Calculated properties

I-42d CdSnAs2(110) deposited on I-42d CuGaTe2(110) / r²SCAN+rVV10 with HSE06 band edges (remark: not checked against measurements) / band offset VBM(CdSnAs2) − VBM(CuGaTe2) -0.07 eV / band offset CBM(CdSnAs2) − CBM(CuGaTe2) -1.08 eV